DFT results

Within r²SCAN on r²SCAN+rVV10 geometries, a surface Mo atom (bonded to 10 Mo, and to O of the adsorbate; 0.1 Å above the adsorbate-free surface's top heavy atom; one of 3 alike) beside intact adsorbed acetic acid on bare Mo(110) (coverage 0.89 per nm²) is found to have an initial-state Bader charge of Mo (no core hole) of 0.20 e, a Bader charge of Mo with the core hole (hole charge included) of -0.23 e and a range of initial-state Mo 3d5/2 core-level shifts among like atoms (max − min) of 0.08 eV.